When a rearranged model of OH-containing a-SiO2 with HCl adsorbed at an areal density of 5.5 nm⁻² (1.45 nm² cell) is calculated with r²SCAN+rVV10 (remark: a rebuilt layer, which a real surface needn't reach; from a provisional projection; one patch of a glass that a learned potential made), the mean ICOHP per H-O bond, added H with 1 O neighbors is -8.78 eV and the mean ICOBI per H–O bond, added H with 1 O neighbours is 0.70. When a native oxygen interstitial (O_i) in monoclinic hafnia (P2_1/c) (in its lowest form at each charge) is calculated with DFT-r2SCAN (remark: not checked against measurements), the lowest principal elastic dipole moment at charge 0 (positive sign: defect expands the lattice) is 2.2 eV, the middle principal value of the elastic dipole tensor Pij at q = 0 (positive = expands the crystal) is 4.6 eV and the largest principal value of the elastic dipole tensor in charge state 0 (positive for lattice expansion) is 6.4 eV. When an O atom (neighbours Zn at 1.90 Å (which has 4 O), Zn at 1.91 Å (4 O), Zn at 1.92 Å (4 O); 3.19 Å from the defect) at an O vacancy holding one H (charge +1; as H on metal; the missing O was bonded to 1 Ga and 2 Zn; nearest metals Ga at 1.7 Å, Zn at 1.9 Å, Zn at 2.9 Å, Ga at 3.4 Å and Zn at 3.4 Å) in amorphous In-Ga-Zn-O (In:Ga:Zn = 1:1:4) is calculated with r²SCAN ΔSCF (remark: not checked against measurements; a learned potential made the glass; without the cell's charged background, about 0.2 eV higher per unit of positive charge), the oxygen 1s core-level binding energy minus its mean value in the film without defects is -0.80 eV. We ran PBE0-D3(BJ)//ωB97X-D3(BJ) on the gas-phase dissociative ionization e⁻ + SiPhCl3 → SiPhCl2 + Cl⁺ + 2 e⁻ (remark: not checked against measurements) and found that its Eth (thermochemical, 0 K) is 17.59 eV. When a supported Pt_4 cluster on a single layer of MoS2 (lowest heaped or upright form) is calculated with r²SCAN+rVV10, the smallest Pt-Pt separation within the cluster is 2.55 angstrom, the shortest distance to a surface S atom is 2.17 angstrom, the Σq_Bader over the cluster atoms is 0.01 e, the Hirshfeld-partitioned net spin moment on the supported cluster is 1.7 μB and the cluster–support adhesion energy, E_adh (gas-phase cluster fixed in the adsorbed geometry as reference, positive for binding) is 5.11 eV. We ran r²SCAN+rVV10 on a free-standing (-201) film of 2 cation layers cut from β (C2/m) Ga2O3 (indexed on a 12.2 × 3.0 × 5.8 Å cell, bare) (remark: not checked against measurements; the film left that phase as it relaxed, and what it became depends on the search) and found that its distance between cation planes 1 and 2, counting from the side with the higher vacuum potential is 1.961 angstrom. We ran r²SCAN+rVV10 on one Ir atom on free-standing single-layer trigonal-prismatic (1H) MoS2 with one top-face S vacancy, at 6% biaxial tensile strain (remark: not checked against measurements) and found that its penetration barrier from above, relative to the landing site is 1.10 eV and its energy barrier for penetration through the sheet from below, measured from the landing site is 0.80 eV. When the gas-phase reaction CrO2(OiPr)2 → CrO2(OH)(OiPr) + propene is calculated with ωB97M-V//PBE0-D3(BJ) (remark: not checked against measurements), the ΔH_rxn at 298 K is 78.0 kJ/mol, the reaction Gibbs energy, ΔrG, at T = 298 K and p = 1 bar is 22 kJ/mol, the reaction Gibbs energy, ΔrG, at T = 500 K and p = 1 bar is -19 kJ/mol and the reaction Gibbs energy, ΔrG, at T = 700 K and p = 1 bar is -59 kJ/mol.